DFT results

Crystal	Space group	System	Method	Remark	Work function [eV]
Pt2PdSn6(10-10)	P-3m1	film thickness 11.8 Å	DFT (r2SCAN)	-	4.5
MnAu2Sn6(110)	Immm	film thickness 11.1 Å	hybrid DFT (HSE06)	-	4.3
CoPt2Ni4	-	(100)-oriented slab, thickness t ≈ 8 Å (ordered-cell indices), Au substitution at the outermost Pt sites	DFT (r2SCAN)	doubtful: the cell isn't fully relaxed	4.9
K2TcCl6 (potassium hexachlorotechnetate)	-	(111)-oriented slab, approximately 11 Å thick, with Ag on the outermost K sites	DFT (r2SCAN)	-	6.2
TiMnFePt	F-43m	(110) surface, 8.5 Å film	optPBE-vdW	doubtful	4.7
IrNiSi(110)	F-43m	film thickness 15.4 Å	BLYP	-	4.7
Co2Si3	-	(0001)-oriented slab, thickness: approx. 9 Å	TM	-	4.7
Sc2GaSn3	-	(001)-oriented slab, thickness t ≈ 8 Å (ordered-cell indices)	DFT (r2SCAN)	-	4.4
Y6GeTe3Se2(010)	C2/m	film thickness 6.2 Å	DFT (r2SCAN)	-	2.7
WMo2ReS8	Cm	sheet, 2 layers	r2SCAN+D3(BJ)	-	4.2
TiRuRhZn	-	(110)-oriented slab, approximately 9 Å thick, with Co on the outermost Rh sites	DFT (r2SCAN)	-	4.6
FeCo5(10-10)	P-3m1	film thickness 13.6 Å	HSE12s	doubtful: the cells may differ in a second way, such as a distortion that only some of them made, so their differences needn't come from the stated change	4.9